hexagonal ordered Ga0.5Al0.5Te (P-6m2, hexagonal) by LDA → min. optical phonon freq. at Γ (imag. as negative) 19.91 1/cm
orthorhombic Au3SF2 (Immm, orthorhombic), +1.6% uniaxial deformation along [100] by HSE06+D3(BJ) (remark: without LO-TO splitting) → highest optical phonon frequency at Γ 371 1/cm
rhombohedral ordered ZnS0.5Te0.5 (R3m, rhombohedral) by LDA → volume 23.2 Å³/atom
alpha-CdSO4 (Pmn21) by PBEsol → G_H 26.73 GPa, E_VRH 70.14 GPa, Poisson's ratio (Hill) 0.312, longitudinal acoustic velocity (polycrystalline average) 4.561 km s⁻¹, polycrystalline shear wave velocity 2.383 km s⁻¹